DFT results

Compound & System & Theory & Largest harmonic vibrational wave number ν̃ [cm-1] \\
\hline
aqueous [Ce(C2H5O7P2)(OH)(H2O)4] & dodecahedral, singlet, ligand bound by 3 phosphoryl O, protonated at alcohol O and phosphoryl O; ligand, in any protonation state: 1-hydroxyethane-1,1-diphosphonate & B3LYP-D4/C-PCM with no outer waters & 3833 \\
[WCl₂(OH)₄]2- (solvent: water) & octahedral, spin multiplicity 3 & B3LYP-D4/C-PCM with no outer waters & 3772 \\
aqueous [Ga(C7H6N2)(OH)(H2O)4]²⁺ & octahedral, singlet, ligand bound by 1 ring N, protonated at ring N; ligand, in any protonation state: benzimidazole & B3LYP-D4/C-PCM with no outer waters & 3819 \\
[Mn(CH₂N₅)₂(H₂O)₄] dissolved in water & octahedral, sextet, ligand bound by 2 ring N; ligand, in any protonation state: 5-aminotetrazolate & B3LYP-D4/C-PCM with no outer waters & 3832 \\
[Sn(C₃H₂O₄)₂]2- (solvent: water) & seesaw, singlet, ligand bound by 4 carboxyl O; ligand, in any protonation state: malonate & B3LYP-D4/C-PCM with no outer waters & 3164 \\
[Co(C₆H₄O₇)(H₂O)₃]− in water & octahedral, singlet, ligand bound by 1 alcohol O and 2 carboxyl O; ligand, in any protonation state: citrate & B3LYP-D4/C-PCM with no outer waters & 3804 \\
aqueous [Ba(C4H4O6)(H2O)6] & distorted tricapped trigonal prismatic, singlet, ligand bound by 2 alcohol OH and 1 carboxyl O, protonated at coordinated alcohol O ×2; ligand, in any protonation state: L-tartrate & B3LYP-D4/C-PCM with no outer waters & 3850 \\
[In(C₂HO₄)(H₂O)₅]²⁺ in aqueous solution & octahedral, singlet, ligand bound by 1 carboxyl O, protonated at carboxyl O; ligand, in any protonation state: oxalate & B3LYP-D4/C-PCM with no outer waters & 3794 \\
aqueous [Fe(C2H8N2)2(H2O)2]²⁺ & octahedral, quintet, ligand bound by 4 amine N; ligand, in any protonation state: ethylenediamine & B3LYP-D4/C-PCM with no outer waters & 3838 \\
aqueous-phase [Ce(C₆H₆O₇)(H₂O)₆]+ & capped square antiprismatic, doublet, ligand bound by 1 alcohol OH and 2 carboxyl O, protonated at carboxyl O and coordinated alcohol O; ligand, in any protonation state: citrate & B3LYP-D4/C-PCM with no outer waters & 3839 \\
[Te(C₆H₄O₂)(OH)₂] dissolved in water & seesaw, singlet, ligand bound by 2 phenolic O; ligand, in any protonation state: catecholate & B3LYP-D4/C-PCM with no outer waters & 3738 \\
[Co(C₅H₇O₂)₂(H₂O)₂] dissolved in water & octahedral, quartet, ligand bound by 4 carbonyl O; ligand, in any protonation state: acetylacetonate & B3LYP-D4/C-PCM with no outer waters & 3834 \\
[MoO₂(C₂HO₄)₂(C₂O₄)]2- (solvent: water) & distorted octahedral, singlet, ligand bound by 4 carboxyl O, protonated at carboxyl O ×2; ligand, in any protonation state: oxalate & B3LYP-D4/C-PCM with no outer waters & 3584 \\
aqueous [VO(NH3)(OH)(H2O)3]⁺ & distorted octahedral, doublet & B3LYP-D4/C-PCM with no outer waters & 3833 \\
[RuO₂(C₂H₃O₂)(OH)(H₂O)] dissolved in water & trigonal bipyramidal, triplet, ligand bound by 1 carboxyl O; ligand, in any protonation state: acetate & B3LYP-D4/C-PCM with no outer waters & 3763 \\
[Mn(C₂O₄)₂(H₂O)₂]2- (solvent: water) & distorted octahedral, sextet, ligand bound by 4 carboxyl O; ligand, in any protonation state: oxalate & B3LYP-D4/C-PCM with no outer waters & 3834 \\
aqueous-phase [Fe(C₃H₃O₄)(H₂O)₅]+ & octahedral, quintet, ligand bound by 1 carboxyl O, protonated at carboxyl O; ligand, in any protonation state: malonate & B3LYP-D4/C-PCM with no outer waters & 3832 \\
[Sb(C₂O₄)(OH)₄]− in water & octahedral, singlet, ligand bound by 2 carboxyl O; ligand, in any protonation state: oxalate & B3LYP-D4/C-PCM with no outer waters & 3764 \\
aqueous [WF2(OH)2(H2O)2] & distorted octahedral, triplet & B3LYP-D4/C-PCM with no outer waters & 3813 \\